At the HSE level, near-interfacial V_O in an amorphous Al2O3/InGaZn4O7 bilayer, both layers amorphous (layer: amorphous Al2O3, distance from interface 1: 0.7 Å, bonded atoms: 2 Al + 1 Zn) (remark: one site in one model; one charge is only metastable; includes a wider rearrangement of the stack; this method missed its lab check) shows a (+1/0) charge transition level above the VBM of amorphous InGaZn4O7 of 2.48 eV, an Ec − E(+1/0), amorphous InGaZn4O7 of -0.01 eV, a (+1/0) charge transition level above the VBM of amorphous Al2O3 of 2.37 eV and an Ec − E(+1/0), amorphous Al2O3 of 3.07 eV. At the TASK level, near-interfacial V_O in an amorphous HfO2/InGaZn4O7 bilayer, both layers amorphous (in the amorphous HfO2, 0.2 Å away from interface 1) (remark: one site in one model; one charge is only metastable; includes a wider rearrangement of the stack; the same calculation in HSE06 missed its lab check) shows a (+1/0) charge transition level above the VBM of amorphous InGaZn4O7 of 3.02 eV.